Compound  Symmetry  Case  Theory  Result
Ti2Co3Ni2Al3  P4mm  +3% uniaxial strain along [100]  PBEsol  c-axis length 14.65 Å; mass per unit volume 6.481 g/cc; mean NN distance 2.487 Å; shortest Ni–neighbor distance in the first coordination shell 2.476 Å; longest Ni bond length in the first coordination shell 2.920 Å; mean transverse normal strain -1.125 %
AlAu₃O₆  C2/m, No. 12  -0.5% uniaxial strain along [010]  HSE06  longest Al bond length in the first coordination shell 1.962 Å; mean transverse normal strain 0.193 %